Simulation summary

Within HSE06 hybrid DFT, the (10-11) surface of Co2AgSn4 in R-3m (10.7 Å film) (remark: doubtful: it includes the strain energy of another functional's geometry) is found to have a γ_surf of 1.0 J/m^2.

The (100) surface of LaRuAsO in P4/nmm (8.2 Å film) was studied in DFT (PBEsol), where its γ_surf equals 1.5 J/m^2.

Within PET-OMat-S (machine-learned potential), the (010) surface of monoclinic La₂CoMnO₆ (10.8 Å film) is found to have a γ_surf of 1.0 J/m^2.

Within N12, the (001) surface of Ta6W5Ru in Immm (13.6 Å film) (remark: doubtful: it includes the strain energy of another functional's geometry) is found to have a γ_surf of 3.4 J/m^2.

Within MS1, the (100) surface of SnSe3 in P21/m (11.2 Å film) is found to have a γ_surf of 0.1 J/m^2.

The (100) surface of yttrium nickel phosphide YNiP₂ in I-4m2, no. 119 (3.8 Å film) was studied in r2SCAN meta-GGA, where its γ_surf equals 1.3 J/m^2.

The (001) surface of lithium scandium fluoride LiScF₄ in I4₁/a, no. 88 (12.5 Å film) was studied in DFT-LDA (remark: doubtful: it includes the strain energy of another functional's geometry), where its γ_surf equals 0.8 J/m^2.

Within r2SCAN+SOC, the (11-20) surface of indium gallium aluminum phosphide InGa₂AlP₄ in P3m1, no. 156 (5.9 Å film) (remark: doubtful: it includes the strain energy of another functional's geometry) is found to have a γ_surf of 0.8 J/m^2.

The (0001) surface of Ag3Cu in P63/mmc (9.1 Å film) was studied in DFT (PBEsol), where its γ_surf equals 1.0 J/m^2.

The (11-20) surface of hafnium gallium carbide Hf₂GaC in R-3m, no. 166 (9.8 Å film) was studied in PET-MAD-S 1.6 (machine-learned potential), where its γ_surf equals 2.5 J/m^2.

Within DFT (PBEsol), the (100) surface of SrTcO3 in C2/m (18.2 Å film) is found to have a γ_surf of 0.5 J/m^2.

Within HSE06 hybrid DFT, the (100) surface of Ag8Cu in P-1 (9.4 Å film) (remark: doubtful: it includes the strain energy of another functional's geometry) is found to have a γ_surf of 0.9 J/m^2.

The (11-20) surface of CsNaPH in P3m1, no. 156 (5.1 Å film) was studied in HSE06 hybrid DFT, where its γ_surf equals 0.3 J/m^2.

The (10-10) surface of MoPt5 in P-62m (8.3 Å film) was studied in r2SCAN meta-GGA, where its γ_surf equals 2.1 J/m^2.

Within r2SCAN meta-GGA, the (0001) surface of Pd3AuSb8 in R-3 (3.8 Å film) is found to have a γ_surf of 0.5 J/m^2.

The (11-20) surface of intermetallic Fe₃Co₃Ni in R3m, no. 160 (6.2 Å film) was studied in DFT (PBEsol), where its γ_surf equals 2.7 J/m^2.

Within HSE06 hybrid DFT, the (001) surface of intermetallic Ti₅Mo in P-1, no. 2 (6.6 Å film) (remark: doubtful: it includes the strain energy of another functional's geometry) is found to have a γ_surf of 2.1 J/m^2.

The (11-20) surface of LiYbPb in P-6m2 (4.8 Å film) was studied in r2SCAN meta-GGA, where its γ_surf equals 0.8 J/m^2.

The (100) surface of intermetallic Ta₅Cr in C2/m, no. 12 (9.7 Å film) was studied in mBEEF (remark: doubtful: it includes the strain energy of another functional's geometry), where its γ_surf equals 2.4 J/m^2.

The (100) surface of NaAlI4 in I-4 (7.1 Å film) was studied in DFT (PBEsol), where its γ_surf equals 0.0 J/m^2.

The (11-20) surface of InAu2Sb in R-3m (4.2 Å film) was studied in DFT (PBEsol), where its γ_surf equals 0.6 J/m^2.

The (001) surface of intermetallic MnAu₅Cu₆ in Immm, no. 71 (17.8 Å film) was studied in r2SCAN meta-GGA, where its γ_surf equals 1.3 J/m^2.

The (110) surface of Zr2NbIn in P4/mmm (12.4 Å film) was studied in rMS-RPBEl (remark: doubtful: it includes the strain energy of another functional's geometry), where its γ_surf equals 1.6 J/m^2.

The (100) surface of intermetallic TaIr in I4₁/amd, no. 141 (9.7 Å film) was studied in DFT (PBEsol), where its γ_surf equals 3.3 J/m^2.